Calculated properties

Calculations on Sc4Zr [I4/m] with r²SCAN yield a bare plasma frequency ωpl of 2.49 eV, an rms band velocity at the Fermi level of 2.15 ×10⁵ m/s, a figure of merit ρ0λ of 18.3 ×10⁻¹⁶ Ω m², a minimum plasma energy ħω_p of 2.35 eV, a maximum plasma energy ħω_p of 2.77 eV and a best-axis ρλ of 14.4 ×10⁻¹⁶ Ω m². Calculations on BaSrAuGeSi₂ [Fmmm] with r²SCAN yield a bare plasma frequency ωpl of 1.48 eV, an rms band velocity at the Fermi level of 3.41 ×10⁵ m/s, a figure of merit ρ0λ of 84.9 ×10⁻¹⁶ Ω m², a minimum plasma energy ħω_p of 0.99 eV, a maximum plasma energy ħω_p of 2.07 eV and a best-axis ρλ of 44.1 ×10⁻¹⁶ Ω m².